First-principles data

Task: estimate the PBEsol0 result for V(Ga)⁰ (site 4 of 4) in monoclinic Ga4Al4N7P [Pm] (32-atom cell) (remark: doubtful: the moment doesn't fit the electron count, so bands are partly filled on this k-mesh).
Answer: computed widest gap in the density of states around E_F 0.785 eV, computed E_gap (HOMO-LUMO) 0.000 eV, net magnetic moment of the simulation cell (spin only) 2 μB and maximum atom-resolved spin moment 0.555 μB

Q: What does TM give for the tetragonal PtCu(001) surface [I41/amd] (3.8 Å film) (remark: doubtful: it includes the strain energy of another functional's geometry)?
A: The surface energy σ is 2.4 J/m2.